Calculated properties

## α-quartz germania, germanium-site phosphorus, charge +1, C2 symmetry, local vibrational mode: the highest of 9
DFT-r2SCAN results
mode kinetic energy fraction on the defect P: 0.34
proportion of the vibrational mode's kinetic energy carried by an O neighbour 1.54 Å away from the P of the defect (greatest share of 4 such neighbours): 0.24
fractional contribution to the mode's kinetic energy from the 2nd largest contributor of 4 oxygen atoms 1.54 Å from the defect's phosphorus: 0.22
mode kinetic energy fraction on O at 1.54 Å from the defect P atom (3rd highest value among 4 such neighbors): 0.06
proportion of the mode's vibrational kinetic energy localized on one O neighbor 1.54 Å from the P of the defect (4th highest of 4 such neighbors): 0.05
angle between the c axis and the displacement of the defect P atom: 38 °